DFT results

Crystal & Space group & Case & Functional & Remark & Result \\
\hline
ordered In$_{0.25}$Al$_{0.75}$P & P$\bar{4}$3m, no. 215 & Ru on the In site, alloy with an ordered atomic arrangement & DD-RSH-CAM & - & 0–0 transition energy for electron capture starting from charge state +1 1.43 eV; relaxation energy for electron capture in charge state +1 0.26 eV; average phonon energy for electron capture in charge state +1 37 meV; lower-bound Huang-Rhys factor for capture of an electron by the defect with charge +1 6.9; configuration-coordinate crossing-point barrier for electron capture by the +1 charge state 1.33 eV; vertical emission energy for radiative electron capture by the +1 state 1.17 eV \\
wurtzite beryllium oxide & P6$_{3}$mc, no. 186 & Sr on the Be site & DD-RSH-CAM & the carriers may be the host's own & 0–0 transition energy for electron capture starting from charge state +1 9.65 eV; relaxation energy for electron capture in charge state +1 1.38 eV; average phonon energy for electron capture in charge state +1 106 meV; lower-bound Huang-Rhys factor for capture of an electron by the defect with charge +1 13.0; configuration-coordinate crossing-point barrier for electron capture by the +1 charge state 12.33 eV; vertical emission energy for radiative electron capture by the +1 state 8.26 eV \\
polar orthorhombic zirconium dioxide & - & Fe at an interstitial site & r2SCAN with HSE06 band edges & a lower state may be missing & 0–0 transition energy for electron capture starting from charge state +3 3.36 eV; relaxation energy for electron capture in charge state +3 0.84 eV; average phonon energy for electron capture in charge state +3 70 meV; lower-bound Huang-Rhys factor for capture of an electron by the defect with charge +3 11.9; configuration-coordinate crossing-point barrier for electron capture by the +3 charge state 1.90 eV; emission bandwidth at room temperature for electron capture by a center of charge +3 0.61 eV \\
HfZrO4 & P21 & interstitial Co, an ordered alloy & HSE06 & a lower state may be missing; this method missed its lab check on levels & 0–0 transition energy for electron capture starting from charge state +2 2.90 eV; relaxation energy for electron capture in charge state +2 0.95 eV; average phonon energy for electron capture in charge state +2 63 meV; lower-bound Huang-Rhys factor for capture of an electron by the defect with charge +2 14.9; configuration-coordinate crossing-point barrier for electron capture by the +2 charge state 1.00 eV; vertical emission energy for radiative electron capture by the +2 state 1.95 eV \\